Computed values

GaN(10-10), with one OH on each top Ga and one H on each top N, after replacing 2.0 OH per nm² by F, 0.99 nm² cell
functional: r2SCAN+rVV10
shift of the vacuum level from the unmodified surface, relative to the potential deep in the slab: 0.47 eV

diamond(111), with one H on each top C atom, after adsorbing 1.1 HCl per nm², 0.88 nm² surface cell
functional: HSE06//r2SCAN+rVV10
remark: a rebuilt layer, which a real surface needn't reach; r2SCAN+rVV10 missed its lab check on level shifts
shift of the vacuum level from the unmodified surface, relative to the potential deep in the slab: 0.38 eV

reconstructed (101) surface of α-cristobalite SiO2 with NH2, with 4.9 HCl per nm² adsorbed, 1.63 nm² surface cell
functional: HSE06//r2SCAN+rVV10
remark: the surface is metastable, as it has a lower form
shift of the vacuum level from the unmodified surface, relative to the potential deep in the slab: 2.32 eV

initially bare tetragonal SrTiO3(001), TiO2-ended, after replacing 7.4 O per nm² by S, 1.21 nm² cell
functional: RPBE//r2SCAN+rVV10
remark: a rebuilt layer, which a real surface needn't reach
shift of the vacuum level from the unmodified surface, relative to the potential deep in the slab: 1.23 eV

hydroxylated α-Al2O3(1-102), with 4.1 terminal OH and 4.1 bridging OH per nm², after replacing 8.2 OH per nm² by F, 1.22 nm² surface cell
functional: rev-vdW-DF2//r2SCAN+rVV10
remark: a rebuilt layer, which a real surface needn't reach; the starting surface has a lower form
shift of the vacuum level from the unmodified surface, relative to the potential deep in the slab: 1.32 eV